Computed values

[PBEsol on rescaled r²SCAN geometries] cobalt monosilicide in P2_13, no. 198, freestanding 1.75-nm-thick (100)-oriented thin film, thickness 32 atomic layers, each face terminated by Co and Si and cut 0.87 Å above the subsurface Co/Si layer, ordered N adatoms on the top face only, areal density 5.2 nm⁻² (remark: not checked against measurements): adsorption energy per N atom relative to ½ N2 (negative = bound, no ZPE) = -0.01 eV